compound & space group & theory & VB spin splitting [meV] & k-linear spin-splitting coefficient of the valence band [eV Å] & conduction-electron spin splitting [meV] & conduction band spin splitting parameter α$_c$ [eV Å] \\
\hline
S5I2O18 & C2/c & r2SCAN + SOC & 0.00 & 0.00 & 0.00 & 0.00 \\
Cs$_6$AuH$_2$Br$_3$ & #12 & r2SCAN + SOC & 0.00 & 0.00 & 0.00 & 0.00 \\